1. Si(001)-2×1 surface without adsorbates, band of the bend of GeH bonded to three Si (2 modes per cell) at the reacting site after the step AsH3(g) → AsH2* + H* (at the two atoms of one dimer (bare Si and bare Ge)), slab model with a cell area of 2.4 nm²: rev-vdW-DF2 (remark: not checked against measurements; the product may have lower forms) infrared band strength per cell for out-of-plane polarisation 0.3 km/mol